DFT results

Task: estimate the transition-state theory on r²SCAN+rVV10 (no better than guessing on published processes) result for the initial uptake of RuO4 after the inhibitor 2,2,6,6-tetramethyl-3,5-heptanedione (enol) (100 Pa; a full layer wherever it stays) on bare Ru(0001) as against amorphous SiO₂ with 4.1 × 10¹⁴ OH/cm² (precursor at 10 Pa) (remark: this method missed its lab check on sticking probabilities; first steps on ideal surfaces, not a film's selectivity; one patch of a glass that a learned potential made; the limits are for a further step that takes 1 s or no time; the slab has a lower form; this approach missed its lab check on selectivity; uptake on Ru(0001) is rough; uptake on SiO2 may be too low).
Answer: log10 uptake-rate ratio, Ru(0001) over SiO₂, at 150 °C (lower bound) 11.3, log10 uptake-rate ratio, Ru(0001) over SiO₂, at 350 °C (lower bound) 5.4, upper bound for the uptake rate on Ru(0001) relative to that on SiO₂, as log10, at 150 °C 23.4 and upper bound for the uptake rate on Ru(0001) relative to that on SiO₂, as log10, at 350 °C 6.8